monoclinic Au5Pd5Sc2 [C2/m], Cu substituting for Au (next to 4 Au, 6 Pd and 2 Sc), 1 in 15; hybrid DFT (HSE06); average DOS within approximately ±0.4 eV of the Fermi level: 0.249 states/eV per atom